{"formula": "SF6", "sg": "Im-3m", "case": "at 6 GPa", "xc": "rev-vdW-DF2", "lowest optical phonon at the zone centre (negative if imaginary) [cm⁻¹]": -97.29}